Calculations on interstitial H (charge -1; 1.4 Å into the amorphous SiO2 from the interface; nearest its centre are H at 0.0 Å, Al at 1.6 Å and O at 2.3 Å) in a stack of bilayer of a-Al$_{2}$O$_{3}$ on top of a-SiO$_{2}$ with PBEsol on HSE06 geometries (remark: atoms' shifts narrowly missed their lab check; one small model of the interface) yield a change in initial-state Al 2p binding energy caused by the defect at one atom 1.6 Å from its centre of -1.42 eV, a change in initial-state O 1s binding energy caused by the defect at one atom 2.3 Å from its centre of -0.46 eV, a change in initial-state O 1s binding energy caused by the defect at one atom 2.5 Å from its centre of -0.81 eV, a change in initial-state O 1s binding energy caused by the defect at one atom 2.7 Å from its centre of -0.87 eV, an initial-state O 1s BE shift due to the defect for the atom with the lower of 2 distinct values 2.8 Å from its center of -0.79 eV and an initial-state O 1s core-level shift (CLS) in binding energy due to the defect for a single atom at 2.8 Å from its centre (higher in value of 2 inequivalent sites there) of -0.50 eV.
With PBEsol on HSE06 geometries, we obtain for a Ga dangling bond (backed by three N) with added F (charge 0; 0.2 Å into the GaN from the interface at the Ga face (0001) of GaN; nearest its centre are F at 0.9 Å, Ga at 0.9 Å and N at 2.1 Å) in a stack of Al$_{2}$SiO$_{5}$/GaN(0001) (remark: atoms' shifts narrowly missed their lab check; one small model of the interface) a change in initial-state Al 2p binding energy caused by the defect at one atom 2.9 Å from its centre of 0.04 eV, a change in initial-state Ga 2p binding energy caused by the defect at one atom 3.0 Å from its centre of 0.03 eV, an initial-state O 1s BE shift due to the defect for the atom with the lower of 2 distinct values 3.3 Å from its center of -0.29 eV, an initial-state ΔBE(O 1s) due to the defect (avg. of 2 atoms, higher ΔBE of 2 site types 3.3 Å from defect center) of -0.11 eV, a change in initial-state Ga 2p binding energy caused by the defect at one atom 3.4 Å from its centre of 0.06 eV and a change in initial-state O 1s binding energy caused by the defect at one atom 3.5 Å from its centre of -0.24 eV.